Calculated properties

Formula	Theory	Remark	log10(kf/s⁻¹) at 200 °C	log10(kf/s⁻¹) at 300 °C	log10(kf/s⁻¹) at 400 °C	lg(k_rev/s⁻¹) at 300 °C, site-normalised, unit coverages
dissociation step *CCHCCCH(C)O → *CCHCC + *CCHO on the (101̄5) facet of Ru	harmonic transition-state theory on RPBE//rev-vdW-DF2	-	8.3	9.2	9.9	-3.1
Mo(cyclo-CCHCHCHCH)(CH₂CHCH₂)(CO)₂* → Mo(CH₂CHCH₂)(CO)₂* + cyclo-CCHCHCHCH* on Mo(110)	harmonic transition-state theory on r²SCAN+rVV10//rev-vdW-DF2	the same calculation in rev-vdW-DF2 missed its lab check on barriers	8.2	9.0	9.6	6.5